DFT results

| compound | case | theory | remark | result |
|---|---|---|---|---|
| C40 TaSi2(0001) / 4 atomic planes of hcp Ru(0001) / C40 TaSi2(0001) junction | bottom → top, 1:3:1 surface cells, ε_max = 1.3%, close-packed rows ∥ | r2SCAN meta-GGA | this method missed its lab check; an idealized interface; a lower structure may exist | work of adhesion (W_adh) of the upper TaSi₂ to the Ru interlayer 5.19 J/m2 |
| aqueous conversion of [ZrCl(H2O)7]³⁺ (dodecahedral, singlet) to [ZrCl(H2O)6]³⁺ (capped trigonal prismatic, singlet) | equation balanced using liquid H2O | r2SCAN-D4/SMD//B3LYP-D4 with no outer waters | not checked against measurements | standard Gibbs energy change at 25 °C 14.1 kJ/mol |
| α-cristobalite SiO₂(101) surface with 4.9 single silanol groups per nm² | N atom (in a molecule with no bond to the surface; bonded to 2 C and Si; accepting an H bond from O) of intact adsorbed SiMe3(NEt2), areal coverage of 0.61 per square nanometer | r2SCAN ΔSCF on r2SCAN+rVV10 geometries | not checked against measurements | core-level N 1s binding-energy shift (relative to N bonded to 2 C and Si in gaseous SiMe3(NEt2)) 0.59 eV; initial-state part of the N 1s shift (relative to N bonded to 2 C and Si in gaseous SiMe3(NEt2)) 1.32 eV; final-state (screening) part of the N 1s shift (relative to N bonded to 2 C and Si in gaseous SiMe3(NEt2)) -0.73 eV |
| the reaction Mo(CO)6* → Mo(CO)5* + CO* on Mo(110) precovered with 9.1 CO per nm² | 1.75 nm² cell | harmonic transition-state theory on RPBE//rev-vdW-DF2 | may be too fast, as any rise to the separated fragments isn't counted | log10 γ (reaction probability per gas-phase collision with the surface, no blocking by the layer, 300 °C) -20.2 |
| hcp Ru (101̄3)[12̄10] symmetric tilt grain boundary containing Ta | site of lowest segregation energy, one solute atom per 0.67 nm² | r2SCAN meta-GGA | - | nearest Ru neighbor distance of the Ta solute 2.73 angstrom; Bader charge on the Ta solute atom 1.41 e; Voronoi atomic volume of segregated Ta 15.2 Å³ |
| fluorinated (0001)-oriented alpha-phase Al₂O₃, fluorine areal density 10.2×10¹⁴ cm⁻² | reaction Al* + F* + SiI4(g) → AlI* + SiFI3(g) at a top Al atom (originally bonded to 3 F and 3 O), 1.37 nm² supercell with the surface rebuilt | rev-vdW-DF2//r2SCAN+rVV10 | not checked against measurements; the starting site has a lower form; the surface has many rebuilt forms, and lower ones may exist | ligand uptake energy (negative = exothermic) -0.21 eV |
| amorphous In-Ga-O with In:Ga = 2:1 | H on metal at an O vacancy holding two H (charge 0) | r2SCAN meta-GGA | such values missed their lab check, which had only other elements; a learned potential made the glass | mean magnitude of the ²H quadrupolar coupling constant C_Q over 4 sites 0.041 MHz; lowest absolute value of C_Q(²H) across 4 sites 0.030 MHz; largest ²H NMR quadrupolar coupling magnitude C_Q in a set of 4 sites 0.054 MHz; 1σ dispersion in the magnitude of C_Q (e²qQ/h) for ²H over 4 sites 0.010 MHz |
| amorphous Ga-Zn oxide (Ga:Zn = 1:1) | Zn atom (bonded to 4 O; 3.27 Å from the defect) at interstitial H (charge -1; as H on metal; nearest metals Zn at 1.6 Å, Ga at 2.6 Å, Zn at 2.6 Å, Zn at 3.0 Å and Ga at 3.1 Å) | r2SCAN meta-GGA | such values missed their lab check; a learned potential made the glass; usually not the lowest form at this charge | electric quadrupole interaction constant C_Q(⁶⁷Zn) 20.6 MHz; quadrupolar asymmetry parameter ηQ 0.27 |